Task: estimate the GGA-PBEsol result for KNa2Au3Sb2 (space group R-3m).
Answer: elastic stiffness coefficient c44 19.54 GPa, maximum phonon frequency at Γ (simulation cell) 197.8 cm^-1, Poisson's ratio ν_H in the Hill approximation 0.275, polycrystalline longitudinal sound velocity 2.625 km/s, isotropic aggregate V_S 1.462 km/s and Debye temperature Θ_D from the average sound velocity 164.6 K

Q: What does r2SCAN meta-GGA give for SnSi3 (space group P3m1) (-0.75% biaxial strain in the (0001) plane)?
A: The average volume per atom is 23.2 Å^3/atom.

Q: What does r2SCAN meta-GGA give for Hf2Ti2C (space group P-3m1) (on the lattice of Hf2Ti2O)?
A: The average nearest-neighbor distance ⟨d_NN⟩ is 2.463 Å and the average C-site bond length (6 nearest neighbors) is 2.228 Å.

Q: What does r²SCAN+rVV10 give for CuV2O6 (space group P-1) (-0.5% uniaxial strain along [001])?
A: The net spin moment is 0.11 μB/atom.

Task: estimate the BEEF-vdW result for TaIr2Ga (space group P4/mmm).
Answer: N(E) within ~0.2 eV of E_F 0.415 states/eV per atom and average electron speed at the Fermi level 7.104 10⁵ m/s

Task: estimate the r²SCAN+D4 result for orthorhombic AlGaAs2 (space group Pmm2, #25).
Answer: average volume per atom 22.6 Å^3/atom

Q: What does GGA-PBEsol give for monoclinic K4HClBr2 (space group P2/m, #10)?
A: The formation energy is -1.47 eV/atom.

Task: estimate the WC result for cubic Zn2Si (space group Fm-3m, #225).
Answer: lowest optical phonon frequency at Γ (imaginary shown as negative) 175.6 cm^-1

Task: estimate the HISS result for trigonal ReWS3Te (space group P3m1, #156) (+2.25% shear strain between [0001] and [1-100]).
Answer: N(E) within ~0.2 eV of E_F 0.343 states/eV per atom

Q: What does r2SCAN meta-GGA give for rhombohedral Lu2CdSiO6 (space group R-3, #148)?
A: The average volume per atom is 11.5 Å^3/atom.

Task: estimate the r2SCAN meta-GGA result for orthorhombic GaCuSiO4 (space group Imma, #74) (on the lattice of CuInSiO4).
Answer: average nearest-neighbor distance ⟨d_NN⟩ 1.747 Å and average Ga-site bond length (6 nearest neighbors) 2.173 Å

Q: What does PET-OMAD-S (machine-learned potential) give for Zr3NiO (space group Cmcm)?
A: The lowest optical phonon frequency at Γ (imaginary shown as negative) is 87.15 cm^-1.

Q: What does SOGGA give for tetragonal Al2ZnCdLa (space group I-4m2, #119)?
A: The N(E) within ~0.2 eV of E_F is 0.294 states/eV per atom.

Q: What does r2SCAN meta-GGA give for CaSb2SnO6 (space group R3) (remark: doubtful)?
A: The incompressibility is 68 GPa.

Task: estimate the SG4 result for rhombohedral Ga2In3As5 (space group R3m, #160) (remark: doubtful: it includes the strain energy of another functional's geometry).
Answer: formation energy -0.17 eV/atom

Q: What does BLYP give for Sn2STe (space group Cm) (remark: doubtful: it relaxed to a cell whose proportions differ from the given one's by over 8%)?
A: The average volume per atom is 34.2 Å^3/atom.

Task: estimate the OFR2 result for trigonal Sn3Ge2Si3 (space group P3m1, #156) (at 2 GPa).
Answer: theoretical electronic band gap 0.00 eV

Task: estimate the HSE06 hybrid DFT result for LaCuGe2 (space group R-3m).
Answer: formation energy -0.53 eV/atom

Q: What does AM05 give for orthorhombic Al6Pt3Nb2Ta (space group Cmmm, #65)?
A: The theoretical electronic band gap is 0.00 eV.

Task: estimate the GGA-PBEsol result for cubic SnTiCaBaO6 (space group F-43m, #216) (remark: doubtful).
Answer: electron effective mass m* 3.02 mₑ

Task: estimate the EAM (force field) result for orthorhombic CoZrMg (space group Cmcm, #63) (at 6 GPa) (remark: doubtful: it relaxed to a cell whose proportions differ from the given one's by over 8%).
Answer: lowest optical phonon frequency at Γ (imaginary shown as negative) 103.9 cm^-1

Task: estimate the DD-r²SCANH result for monoclinic Zn3MgSe2Te2 (space group Pm, #6) (on the lattice of CdZn3Se2Te2).
Answer: theoretical electronic band gap 2.18 eV

Task: estimate the r²SCAN+rVV10 result for SnSTe (space group P-6m2).
Answer: lowest optical phonon frequency at Γ (imaginary shown as negative) -89.39 cm^-1

Task: estimate the GGA-PBEsol result for CoSn2 (space group I4/mcm) (-1.5% uniaxial strain along [110]) (remark: without LO-TO splitting).
Answer: highest Γ-point phonon frequency 233 cm^-1

Q: What does AFQMC give for rhombohedral CsCl3 (space group R-3m, #166)?
A: The cohesive energy is 2.419 eV/atom.

Task: estimate the r2SCAN meta-GGA result for rhombohedral AlGa4N2Sb3 (space group R3m, #160) (remark: without LO-TO splitting).
Answer: highest Γ-point phonon frequency 706 cm^-1

Q: What does GGA-PBEsol give for MgIn2ZnF6 (space group Fm-3m)?
A: The average volume per atom is 13.7 Å^3/atom.

Q: What does DD-RSH-CAM give for H2Mg2O3 (space group P-3m1)?
A: The theoretical electronic band gap is 8.40 eV.

Task: estimate the HSE06 hybrid DFT result for orthorhombic Pb2BaF6 (space group Immm, #71) (at 10 GPa).
Answer: theoretical electronic band gap 5.62 eV

Task: estimate the BLYP+D3(BJ) result for monoclinic GaCaH5 (space group P2_1, #4) (+1% biaxial strain in the (001) plane).
Answer: strain energy 0.547 meV per atom and mean in-plane stress (negative in compression) 0.845 GPa

Task: estimate the PET-OMAD-S (machine-learned potential) result for tetragonal BiVNbTi (space group I4/mmm, #139) (-1% biaxial strain in the (100) plane).
Answer: average volume per atom 17.7 Å^3/atom

Task: estimate the HSE06 hybrid DFT result for tetragonal CsRbTe (space group P4/nmm, #129).
Answer: formation energy -1.04 eV/atom